formula	case	functional	remark	result
SiO₂(101) surface (α-cristobalite) bearing 4.9 OH/nm² as single silanols	reaction O-Hf(NEtMe)3* + HCOOH → O-Hf(NEtMe)2(O2CH)* + HNEtMe (co-reactant's ligand exchange; following O-H* + Hf(NEtMe)4 → O-Hf(NEtMe)3* + HNEtMe; the grafted Hf is bonded to one O and one OH of the surface), 1.63 nm² cell	RPBE//r2SCAN+rVV10	not checked against measurements	pre-reaction adsorption energy, negative when bound 0.07 eV; energy of reaction from isolated reactants to isolated products, at the best site identified -1.35 eV
otherwise H-covered Si(001)-2×1 with rebonded SB steps	reaction SiH2Cl2(g) → SiHCl2* + H* (dissociative adsorption) at the two atoms of the upper terrace's last dimer (bare Si and bare Si), 4.73 nm² cell	HSE06-D3(BJ)//r2SCAN+rVV10 with a CCSD(T) cluster correction	not checked against measurements	pre-reaction adsorption energy, negative when bound -0.39 eV; product energy referenced to the separated reactants -2.32 eV